Calculated properties

| Crystal | Space group | Case | Functional | Change in relaxation volume upon pair formation [Å^3] | max. displacement of a matrix atom [angstrom] | P Bader charge [e] | Nearest P–Cu separation [angstrom] | Displacement of P from the ideal lattice site [angstrom] | S Bader charge [e] |
|---|---|---|---|---|---|---|---|---|---|
| copper (Cu) | Fm-3m | substitutional P-S pair (both on Cu sites), 108-site supercell, 4.44 Å apart, on lattice sites 4.37 Å apart, sharing 2 host neighbours | DFT-r2SCAN | 0.0 | 0.05 | -0.56 | 2.51 | 0.02 | -0.75 |